Crystal & Symmetry & Theory & Remark & ΔH_mix relative to Ge4Si9C (Cm) and Sn4Si9C (Cm) [meV atom⁻¹] \\
\hline
SnGe3Si9C & No. 8 & LDA & doubtful: it includes the strain energy of another functional's geometry & 9.641 \\
Sn3GeSi9C & No. 8 & LDA & doubtful: it includes the strain energy of another functional's geometry & 7.798 \\